First-principles data

When a V_O defect decorated with H and F in the vicinity of the a-SiO₂-on-a-InGaZnO₄ interface (structural model 2) (0.5 Å from interface 2 on the amorphous InGaZnO₄ side) is calculated with hybrid DFT (HSE06) (remark: one site in one model), the total spin magnetisation in charge state +2 is 0.00 μ_B. When C interstitial near SiO₂ on polar-face 4H-SiC (6.1 Å into the 4H-SiC from interface 2, the C face, (000-1), of 4H-SiC against SiO2, bonded to 1 C + 2 Si at charge +2, bonded to 4 Si at charge -2) is calculated with hybrid DFT (HSE06) (remark: one site in one model), the total spin magnetisation in charge state 0 is 2 μ_B, the shortest bond length of the C atom, to C, charge state 0 is 1.361 Å, the IAO partial charge on C (charge state 0) is -0.64 e and the maximum on-site spin moment from Hirshfeld partitioning, on C, charge state 0 is 0.54 μ_B.